Simulation summary

TiTa8AlC6 (P-6m2, #187) by DFT (PBE) → density of states within about 0.4 eV of the Fermi energy 0.459 states/eV per atom, spin polarisation near the Fermi level 3.89 %, maximum site-projected spin moment 0.299 μ_B
ZnIn2P2Cl2 (R3m, #160) by rVV10 → density of states within about 0.4 eV of the Fermi energy 0.354 states/eV per atom
HfZr2Ti3N6 (P3m1, #156), under biaxial strain of +1% in the (11-20) plane, other dimensions fixed by DFT (PBE) → density of states within about 0.4 eV of the Fermi energy 0.395 states/eV per atom, ΔE vs. the undeformed cell 3.923 meV/atom, mean in-plane normal stress in the tension-positive convention 5.892 GPa
As (Cmce, #64), at a pressure of 2 GPa by PBE+D3(BJ) → density of states within about 0.4 eV of the Fermi energy 0.145 states/eV per atom
Hf2ZrCN2 (C2), C2 order by DFT (PBEsol) → density of states within about 0.4 eV of the Fermi energy 0.250 states/eV per atom, energy relative to the Imm2 ordering 1.235 meV/atom
Hf3Zr5N8 (P-6m2, #187), P-6m2 configuration, 38% heteroatomic pairs by DFT-LDA → density of states within about 0.4 eV of the Fermi energy 0.249 states/eV per atom
FePtNi2 (Pmm2, #25) by LAK → density of states within about 0.4 eV of the Fermi energy 0.525 states/eV per atom, spin polarisation near the Fermi level -52.21 %, maximum site-projected spin moment 3.428 μ_B
WMoAl10 (P312, #149), ε_[11-20] = +1%, uniaxial by DFT (PBE) → density of states within about 0.4 eV of the Fermi energy 0.192 states/eV per atom
TiMo2Ni9 (R3m, #160), ε_[0001] = +1%, uniaxial by DFT (PBEsol) → density of states within about 0.4 eV of the Fermi energy 0.848 states/eV per atom, ΔE vs. the undeformed cell 1.120 meV/atom, uniaxial stress σ (positive in tension) 3.204 GPa
Zr5CuSn3 (P6_3/mcm, #193), ε_[11-20] = -3%, uniaxial by LAK → density of states within about 0.4 eV of the Fermi energy 0.735 states/eV per atom, ΔE vs. the undeformed cell 11.48 meV/atom, uniaxial stress σ (positive in tension) -5.680 GPa
TaSi5C5Sn (P3), -1.5% uniaxial strain along [11-20] by DFT (PBEsol) → density of states within about 0.4 eV of the Fermi energy 0.233 states/eV per atom
cementite-type Ni3C by r2SCAN meta-GGA → density of states within about 0.4 eV of the Fermi energy 0.637 states/eV per atom
ZrCo6Ge6 (P6/mmm, #191), ε_biax = +0.8% in the (11-20) plane by r2SCAN meta-GGA → density of states within about 0.4 eV of the Fermi energy 0.576 states/eV per atom
Ta5MoC3N3 (P3m1, #156), ε_[11-20] = +2%, uniaxial by TPSS → density of states within about 0.4 eV of the Fermi energy 0.358 states/eV per atom
W2ZrN3 (P3m1) by rVV10+SOC → density of states within about 0.4 eV of the Fermi energy 0.501 states/eV per atom
Nb7Co6 (R-3m, #166), under biaxial strain of +4.5% in the (0001) plane, other dimensions fixed by RPBE → density of states within about 0.4 eV of the Fermi energy 1.232 states/eV per atom
Zr6CN5 (P2/m, #10), ε_[100] = +3.6%, uniaxial by r2SCAN meta-GGA → density of states within about 0.4 eV of the Fermi energy 0.294 states/eV per atom, ΔE vs. the undeformed cell 17.89 meV/atom, uniaxial stress σ (positive in tension) 13.02 GPa
Cu3PS4 (Pm, #6) by DFT (PBE) → density of states within about 0.4 eV of the Fermi energy 0.374 states/eV per atom
TaCo3 (R-3m, #166), at a pressure of 10 GPa by DFT (PBE) → density of states within about 0.4 eV of the Fermi energy 0.980 states/eV per atom
Rh5Ga2As (Pbam, #55), ε_biax = +1.5% in the (100) plane by DFT (PBEsol) → density of states within about 0.4 eV of the Fermi energy 0.541 states/eV per atom, mean in-plane normal stress in the tension-positive convention 4.381 GPa
CoP3 (Im-3), +1.5% biaxial strain in the (111) plane, other dimensions held by DFT (PBE) (remark: doubtful) → density of states within about 0.4 eV of the Fermi energy 0.053 states/eV per atom
Nb5P6 (P6_3/mcm, #193) by rev-vdW-DF2 → density of states within about 0.4 eV of the Fermi energy 0.448 states/eV per atom
HfNb3N4 (C2/m, #12) by DFT (PBE) → density of states within about 0.4 eV of the Fermi energy 0.311 states/eV per atom, energy relative to the Imm2 ordering -3.284 meV/atom
CuAsO (Pnma, #62) by DFT-LDA → density of states within about 0.4 eV of the Fermi energy 0.161 states/eV per atom
Si4Ge2CSn (P3m1), P3m1 order with 8% unlike pairs by DFT (PBEsol) → density of states within about 0.4 eV of the Fermi energy 0.179 states/eV per atom, energy measured from that of the P3m1 ordering with an unlike-pair fraction of 31% -54.19 meV/atom
TaSiCSn (Cm, #8), at a pressure of 0.5 GPa by revPBE → density of states within about 0.4 eV of the Fermi energy 0.353 states/eV per atom
WMo2VS8 (Imm2, #44), ε_biax = -3.6% in the (010) plane by r2SCAN+D3(BJ) → density of states within about 0.4 eV of the Fermi energy 0.235 states/eV per atom, ΔE vs. the undeformed cell 43.87 meV/atom, mean in-plane normal stress in the tension-positive convention -11.72 GPa
V2Se3Te (Pmn2_1, #31) by DFT-LDA → density of states within about 0.4 eV of the Fermi energy 0.618 states/eV per atom, spin polarisation near the Fermi level -16.64 %, maximum site-projected spin moment 0.775 μ_B
HfZrN2 (Amm2, #38) by DFT-LDA → density of states within about 0.4 eV of the Fermi energy 0.254 states/eV per atom
WPt3Te8 (Imm2, #44) by r2SCAN+rVV10 → density of states within about 0.4 eV of the Fermi energy 0.580 states/eV per atom
Mn2Ir2SnSi (Pmn2_1, #31), under biaxial strain of +2% in the (001) plane, other dimensions fixed by DFT (PBE) → density of states within about 0.4 eV of the Fermi energy 0.490 states/eV per atom, spin polarisation near the Fermi level -12.49 %, maximum site-projected spin moment 3.675 μ_B, ΔE vs. the undeformed cell 8.503 meV/atom, mean in-plane normal stress in the tension-positive convention 4.233 GPa
cubic Ti2C, ε_biax = -1.6% in the (110) plane by DFT-LDA → density of states within about 0.4 eV of the Fermi energy 0.536 states/eV per atom